Calculated properties

Calculations on aqueous [Mo(C4H4O6)(H2O)3]⁺ (octahedral, quartet, ligand bound by 1 alcohol OH and 2 carboxyl O, protonated at alcohol O and coordinated alcohol O; ligand, in any protonation state: L-tartrate) with B3LYP-D4/C-PCM with 12 explicit outer waters yield a mean bond length from Mo to the ligand's carboxyl O of 2.085 Å, a mean bond length from Mo to the ligand's alcohol OH of 2.132 Å, a mean bond length from Mo to water of 2.145 Å, a number of hydrogen bonds donated to the outer waters of 5 and a number of hydrogen bonds accepted from the outer waters of 4.

Calculations on wurtzite CdSe (P63mc) with I on 6.25% of the Se sites (1.1×10²¹ cm⁻³) (periodic array of neutral dopants, at the undoped r2SCAN+rVV10 lattice, no spin-orbit coupling) with r²SCAN (remark: the same calculation in HSE06 missed its lab check) yield an optical effective mass along c (undoped host with as many electrons in rigid bands) of 0.449 m_e and an optical effective mass perpendicular to c (undoped host with as many electrons in rigid bands) of 0.481 m_e.

With ωB97X-D3(BJ), we obtain for the ligand-exchange pathway from HfCl4 + In(CH3)3 to Hf(CH3)Cl3 + In(CH3)2Cl in the gas phase a reaction entropy at 298 K and 1 bar of 8.3 J/(mol K) and a zero-point contribution to the reaction enthalpy of -0.3 kJ/mol.

With HISS + one-dimensional multiphonon theory with HSE06 coupling, we obtain for substitutional rhodium on the gallium site (Rh(Ga)) in GaAs (gallium(III) arsenide) (net magnetization 1 μB (q = +1), 2 μB (q = 0)) (remark: the spin is unsure; from an extrapolated curve; such values missed their lab check badly, and real capture can be far faster) a direct multiphonon capture cross-section at 300 K (hole capture at charge 0) of 3.7e-15 cm².

With optB88-vdW//rev-vdW-DF2, we obtain for Si2H6 adsorbed on Br-precovered Mo(110) with 3.6 Br atoms per nm² (periodic surface cell of 1.12 square nanometres) (remark: the same calculation in rev-vdW-DF2 missed its lab check on clean surfaces; an adsorbate has partly split; it may split as it lands) an adsorption energy (negative if bound) of -3.48 eV.

With GGA-PBEsol, we obtain for the band of the Si-N stretch of NH bonded to Hf and Si (mixed with the bend of NH bonded to Hf and Si; one mode per cell) at the reacting site after the step N-H* + HfCl4 → N-HfCl3* + HCl on amorphous Si3N4 with 4.3 NH2/nm² and 4.3 NH/nm² (slab model with a cell area of 1.2 nm²) (remark: such values missed their lab check in r2SCAN+rVV10; one small patch, and a learned potential made the glass; the product may have lower forms) a harmonic wavenumber of 848 cm-1.

Calculations on the band of the Si-O stretch of OH bonded to Si (mixed with the bend of OH bonded to Si; motion of the slab's own bonds; the lower in wavenumber of 2 such; 2 modes per cell) at the reacting site before the step O-MoCl4* + BEt3 → O-MoEtCl3* + BEt2Cl (earlier: MoCl5 binds at O-H and loses Cl as HCl) on hydroxylated (101) face of α-cristobalite SiO2 with 4.9 OH nm⁻² present as single silanols (slab model with a cell area of 1.6 nm²) with r2SCAN+rVV10 (remark: such values missed their lab check in r2SCAN+rVV10) yield a harmonic wavenumber of the band's lowest mode of 906 cm-1 and a harmonic wavenumber of the band's highest mode of 913 cm-1.

Calculations on the reaction Ga* + F* + Ga(NMe2)3(g) → Ga(NMe2)* + GaF(NMe2)2(g) at the added Ga atom (originally bonded to 6 F) on GaF3(01-12) with one added GaF3 unit (in-plane supercell area: 2.01 nm2) with ωB97M-V//r2SCAN+rVV10 (remark: not checked against measurements; a state may be metastable) yield a reaction energy of the ligand's uptake of -1.12 eV.

Calculations on a Zn atom (bonded to 4 O; 3.31 Å from the defect) at interstitial H (charge -1; as H on metal; nearest metals Zn at 1.6 Å, Ga at 2.6 Å, Zn at 2.7 Å, Zn at 3.0 Å and Ga at 3.0 Å) in amorphous gallium-zinc oxide (1:5 Ga:Zn) with HSE06 on r2SCAN geometries (remark: such values missed their lab check; a learned potential made the glass; usually not the lowest form at this charge; includes a lasting rearrangement of the glass) yield a quadrupole coupling C_Q of ⁶⁷Zn of 16.4 MHz.

With r2SCAN+rVV10, we obtain for the reaction In-O + NH3 → In-NH2 + H-O of one molecule with one In-O bond in amorphous In2O3 network (one 2.21 Å bond, chosen for its low-lying saddle point, between the attacked In (bonded to 5 O) and the leaving O (bonded to 4 In, at 86°, 94° and 146° to the bond)) (remark: this method missed its lab check on reaction energies; a learned potential made the glass; other bonds change too; the search is unsure in glasses with a metal; counted from a lower form of the glass) a free energy of reaction (each gas at 1 bar, 25 °C) of 1.14 eV, a free energy of reaction (each gas at 1 bar, 400 °C) of 1.82 eV and a free energy of reaction (each gas at 1 bar, 900 °C) of 2.69 eV.

With r²SCAN, we obtain for a threefold-coordinated Ga atom with one dangling bond and three N neighbours, near the interface between SiO2 and the polar faces of GaN (0.7 Å into the GaN from interface 1, the Ga face, (0001), of GaN against SiO2, total charge 0, reaction: among the atoms of Ga-H + H′2, a step that breaks Ga-O, Ga-H and H-H and forms Ga-H and H-H) (remark: one path at one site in one model; the products have a lower arrangement; not checked against measurements) an energy of the final state relative to the neutral passivated site alone and H2 in the gas of 0.59 eV.

Calculations on the first transition state in the aqueous cleavage of the Al-N bond of Al(OH)F(H2O)-NHAl(OH)2(H2O) (a cluster model of AlN) by HF with H3O⁺ (3 further explicit waters, etchant at 1 mol/L, its parts already together, a path on which the metal first binds the new group; at this point: Al-F forms) with ωB97M-V/SMD//B3LYP-D4 yield a Al-N Wiberg bond order (bond to the leaving group) of 0.47, an intrinsic atomic orbital charge on the central Al of 1.54 e, an intrinsic atomic orbital charge on the leaving N of -1.04 e and a Al-F Wiberg bond order (forming bond) of 0.09.

Calculations on the reaction Ti(N(CH3)2)2Cl2* → Ti(CH3NCH2)(N(CH3)2)Cl2* + H* on Si-terminated C54-TiSi2(111) precovered with 13.9 H per nm² (periodic surface cell of 1.36 square nanometres) with r2SCAN+rVV10//rev-vdW-DF2 (remark: the same calculation in rev-vdW-DF2 missed its lab check on clean surfaces' barriers; the surface itself rearranges; may include a further rebuilding of the surface; it binds differently on the clean surface) yield an energy of the transition state less that on the clean surface, both relative to the gas of 1.29 eV.

With transition-state theory on ωB97M-V//r2SCAN+rVV10, we obtain for the ligand transfer O* + BF3 → O-BF2* + F*, which hands F to a top Zn atom (originally bonded to 3 O) on bare (10-10) face of hexagonal wurtzite ZnO (in-plane supercell area: 1.34 nm2) (remark: not checked against measurements; a higher saddle may lie on the way; the saddle covers only a later part of the step) a log10 of the rate constant of crossing the barrier in s⁻¹ (from the adsorbed state, 150 °C) of 7.3, a log10 of the rate constant of crossing the barrier in s⁻¹ (from the adsorbed state, 250 °C) of 8.5 and a log10 of the rate constant of crossing the barrier in s⁻¹ (from the adsorbed state, 350 °C) of 9.3.

With r²SCAN, we obtain for a Ga atom (bonded to 5 O; 3.00 Å from the defect) at interstitial H (charge -1; as a hydroxyl; nearest metals Ga at 2.5 Å, Ga at 2.5 Å, Ga at 2.6 Å, Ga at 2.6 Å and Ga at 3.0 Å) in amorphous indium-gallium oxide (1:5 In:Ga) (remark: such values missed their lab check; a learned potential made the glass; metals trap two of the electrons, and in HSE06 such forms are almost never as stable as charge +1) a quadrupole coupling C_Q of ⁷¹Ga of 13.9 MHz and a field-gradient asymmetry η of 0.54.

Calculations on the tantalum–yttrium complex (Ta(Hf)–Y(Hf)) in monoclinic hafnium dioxide (charge +1, spin 1/2, about C1 symmetry, nucleus: Hf with 7 O at 2.03 to 2.29 Å, 2.14 Å from the atom with the most spin) with PBEsol on HSE06 geometries yield a net spin on the atom (in its Voronoi cell) of -0.010 electrons.

Calculations on an O atom (neighbours In at 2.15 Å (which has 5 O), In at 2.15 Å (5 O), In at 2.16 Å (5 O), In at 2.26 Å (6 O)) in amorphous indium gallium zinc oxide with an atomic ratio of In:Ga:Zn = 10:1:1 (no defects, quench #5) with r²SCAN (remark: not checked against measurements; a learned potential made the glass) yield an initial-state O 1s binding-energy shift (relative to its element's mean in the defect-free film) of 0.27 eV.

Calculations on the reaction C2H2(g) → C2H2* (addition to dangling bonds; one C atom bonds to each site) at two neighbouring rebonded atoms at a step's foot (bare Si and bare Si) on clean Si(001)-(2×1) terraces separated by rebonded SB steps (4.73 nm² simulation cell) with RPBE//r2SCAN+rVV10 (remark: r2SCAN+rVV10 missed its lab check on barriers; a barrierless path may exist; a higher saddle may lie on the way; a lower path may exist; a structure isn't fully relaxed; its electronic state is in doubt; the saddle may be that of another motion; the steps were kept buckled, though a level form with spins is lower in some methods) yield a reverse barrier of 2.25 eV.

With DLPNO-CCSD(T)/CBS//B3LYP-D4 plus ωB97M-V/SMD solvation, we obtain for the wet-etch step in which aqueous F⁻ breaks the Si-N bond of the SiCN cluster model SiF3-NHCH3 (associative pathway, 3 additional explicit waters, etchant concentration 1 mol/L) (remark: this method missed its lab check; ωB97M-V's Si-N barriers are far below those from measured etch rates) a Gibbs energy barrier at 25 °C (largest rise from the reactants or any minimum reached first) of 46.3 kJ/mol and a log10 of the Eyring rate per bond in s⁻¹ (25 °C, 1 mol/L of etchant) of 4.7.

Calculations on an O atom (bonded to 4 In at 2.10 to 2.64 Å) in amorphous indium gallium zinc oxide with an atomic ratio of In:Ga:Zn = 3:2:1 (no defects, quench #8) with HSE06 on r2SCAN geometries (remark: such values missed their lab check; a learned potential made the glass) yield a quadrupole coupling C_Q of ¹⁷O of 3.33 MHz.

Calculations on the etch step F2(g) → 2 F (each on 2 Zr), with the surface's Zr-O and O-O formed, and Zr-O parted (F2 breaking its F-F bond) on m-ZrO2(001), clean surface (in-plane supercell area: 1.07 nm2) with RPBE//r2SCAN+rVV10 (remark: not checked against measurements; other bonds change too; the surface is metastable, as it has a lower form) yield a reaction energy (from the separated reactants to the product) of -4.81 eV.

With rev-vdW-DF2, we obtain for a parallel bilayer of MoSi2N4 in AbBcBbA AbBcBbA stacking (ε_biaxial = -4%, registry given bottom first, anions in caps) (remark: not checked against measurements) an energy relative to AbBcBbA BcCaCcB stacking of 44.33 meV per unit cell and an interlayer spacing between the facing atomic planes of 3.379 Å.

With rev-vdW-DF2, we obtain for the reaction Al(CH2CHCH2)Cl2* → Al(CH2CHCH2)Cl* + Cl* on Al-terminated Ni2Al3(10-11) (remark: this method missed its lab check) an activation barrier from the adsorbed reactant of 0.07 eV and an energy of the transition state relative to the gas-phase reactant of -2.73 eV.

Calculations on the fluorine–nitrogen complex (F(O)–N(O)) in theta-aluminium oxide (charge +1, spin 1/2, on the O site with 3 Al at a mean 1.83 Å and the O site with 3 Al at a mean 1.79 Å, about C1 symmetry, nucleus: O with 3 Al at 1.76 to 1.90 Å, 2.62 Å from the atom with the most spin) with r2SCAN on HSE06 geometries yield a quadrupole coupling eQVzz/h of ¹⁷O of 2.74 MHz and a net spin on the atom (in its Voronoi cell) of 0.063 electrons.

Calculations on the aluminum–boron complex (Al(Si)–B(Si)) in 3C-carborundum [F-43m] (lowest-energy configuration for each charge state) with HSE (remark: not checked against measurements) yield a transition level above the valence band top at a hydrostatic volume change of -1.5% (0/-1) of 0.478 eV, a transition level above the valence band top at a hydrostatic volume change of +1.5% (0/-1) of 0.535 eV, a transition level above the valence band top at -2% biaxial strain in the (001) plane in the most favourable orientation (0/-1) of 0.490 eV, a transition level above the valence band top at +2% biaxial strain in the (001) plane in the most favourable orientation (0/-1) of 0.456 eV, a transition level above the valence band top at -1% strain under uniaxial stress along [110] in the most favourable orientation (0/-1) of 0.461 eV and a transition level above the valence band top at +1% strain under uniaxial stress along [110] in the most favourable orientation (0/-1) of 0.491 eV.

With TASK, we obtain for a Ga vacancy near the interface of SiO2 on the polar faces of Al0.25Ga0.75N (3.9 Å into the Al0.25Ga0.75N from interface 2, the N face, (000-1), of Al0.25Ga0.75N against SiO2, at a site bonded to 4 N) (remark: one site in one model; the defect moves or rebonds away from this site; not converged with the cell's size; a broken-symmetry spin state; the same calculation in HSE06 missed its lab check) an effective correlation energy U (charge +2) of 0.33 eV.

Calculations on polar orthorhombic (Pca21) ZrO2 with In on 6.25% of the cation sites and compensating vacancies on 1.56% of the O sites ((111) film, equibiaxial strain -2%, one SQS realization (Zr30In2O63), lowest unconstrained path found for polarization switching in 32 f.u.) with HSE06 on r2SCAN+rVV10 geometries (remark: not checked against measurements) yield a switching barrier of 15.6 meV per formula unit.

With PBEsol on r2SCAN geometries, we obtain for one impact of a neutral 5 eV Cl atom on clean Cu(111) (0° incidence along the surface normal, b = 0.71 Å and b = 1.90 Å for two top-layer Cu atoms, Ts = 0 K) (remark: not checked against measurements; one trajectory, not a mean) a lasting energy change (of the relaxed slab holding the Cl and whatever left it, at rest, over the untouched slab and the free projectile) of -3.52 eV.

Calculations on In/Ta-substituted CaTiO3 in the perovskite structure (1 Ti-site In and 1 Ti-site Ta per 8 f.u.) (most stable configuration found, fully relaxed, P1 symmetry, pseudocubic a ≤ b ≤ c) with GGA-PBEsol (remark: not checked against measurements; the cell is polar, so this may be a frozen ferroelectric's response; includes local shifts around the defects) yield an ionic polarization from formal charges of 10.2 μC/cm².

Calculations on Al substituted for W at the (211) twin boundary of C11b-type WSi2 (substitutional at the most compressed W site, one solute per 0.85 nm²) with r²SCAN (remark: not checked against measurements) yield a segregation energy from a substitutional site in bulk WSi2 (negative if bound) of -0.63 eV.

Calculations on a single Nb atom inserted into an amorphous SiCN:H network with 39 at.% H (average of the lowest-energy sites of the cells) with HSE06 on r2SCAN geometries (remark: not checked against measurements; the glass is a bond-switching model) yield a transition level above valence band (+2/+1) of 1.20 eV and a transition level above valence band (+1/0) of 1.99 eV.

With HSE, we obtain for the sulfur–hydrogen complex (S(C)–H(i)) in C (carbon) [Fd-3m] (net magnetization 0 μB (q = +1), 1 μB (q = 0)) (remark: the carrier changes its orbital on the way; from an extrapolated curve; such barriers missed their lab check, and real ones can be far lower) a classical capture barrier from the configuration-coordinate curves (electron capture at charge +1) of 0.55 eV.